1. CuAl2 (#140), free-standing (101) nanofilm (thickness 0.75 nm), slab of 12 atomic layers cleaved to leave Al 0.34 Å above the underlying Cu plane on each face, upper face carrying an ordered array of 4.3 N adatoms per nm²: RPBE on rescaled r2SCAN geometries (remark: not checked against measurements; partly reconstructed from the ideal cut) [E(slab + n N) − E(slab) − (n/2) E(N2)]/n without ZPE -0.28 eV